Computed values

When an Al–Na defect pair (Al_Si–Na_i) in α-quartz SiO2 [P3_221] (charge -1, spin 1/2, about C1 symmetry, nucleus: O with 2 Si at 1.59 to 1.71 Å, 1.71 Å from the atom with the most spin) is calculated with DD-PBE0 on HSE06 geometries (remark: this charge is never the stable one), the isotropic ¹⁷O HFCC is -149 MHz, the ¹⁷O anisotropic hfi parameter (A∥ − a)/2 is -15.1 MHz, the oxygen-17 quadrupole coupling constant (QCC) is -4.39 MHz and the net spin within the atom's Voronoi cell is 0.117 electrons.
We ran ωB97M-V/C-PCM//B3LYP-D4 on Si-O scission by HF(aq) + H3O⁺(aq) in SiF3-OZr(OH)3 (Zr silicate cluster) (associative mechanism, 3 additional explicit waters, preformed etchant complex at 1 mol/L) (remark: this method missed its lab check; the change with temperature is unreliable; the metal has fewer neighbors than in many solids, so may react far more easily than its film; the metal may hold too few waters; forms with a further bridge, which can be much lower, were left out) and found that its base-10 logarithm of the per-bond Eyring rate in s⁻¹ at 80 °C and a pre-associated etchant concentration of 1 mol L⁻¹ is 7.5.